DFT results

| Crystal | Case | Method | Remark | Mean energy of the third-lowest majority-spin Ta d level in the conduction band (above the valence band edge) [eV] | Bottom of the third-lowest majority-spin Ta d level in the conduction band (above the valence band edge) [eV] | Top of the third-lowest majority-spin Ta d level in the conduction band (above the valence band edge) [eV] | Filling of the third-lowest majority-spin Ta d level in the conduction band [%] | Share on Ta of the third-lowest majority-spin Ta d level in the conduction band [%] |
|---|---|---|---|---|---|---|---|---|
| InGaZnO4 (R3m) with Ta on 25% of the In sites (3.1×10²¹ cm⁻³) | crystal with Ga and Zn in separate layers, periodic array of neutral dopants, at the undoped r2SCAN lattice, no spin-orbit coupling | TASK on r2SCAN geometries | not checked against measurements; dopant states pin the Fermi level, so the carrier count is an estimate | 4.63 | 4.24 | 4.96 | 3.0 | 69 |